compound, space group, case, theory, result
orthorhombic Ge1 V5, "Cmmm, No. 65", "(010) surface, 6.1 Å thick layer", r2SCAN, mean nearest-neighbour distance 2.541 Å; slab thickness between the outermost nuclei 4.161 Å; separation of the closest pair of atoms 2.483 Å
orthorhombic Ni5 Pd1 Si3, "Amm2, No. 38", -, MACE-MPA-0 (machine-learned potential), formation energy from the elements -0.53 eV atom⁻¹